First-principles data

Compound & System & Functional & Remark & E$_{LUMO}$ of the reacted slab vs. vacuum (any gas-phase product removed) [eV] \\
\hline
(111)-oriented Si surface capped with Cl atoms & reaction GeH4(g) + Cl* → GeH3* + HCl(g) (exchange with a surface group; the two bonds swap partners) at a surface Si atom, 1.15 nm² cell & HSE06-D3(BJ)//r²SCAN+rVV10 & its k-points omit Γ, so the gap may be too wide & -4.50 \\